| crystal | method | magnetic moment per atom [μB per atom] |
|---|---|---|
| Sm-123 (samarium barium copper oxide) | PBEsol | 0.35 |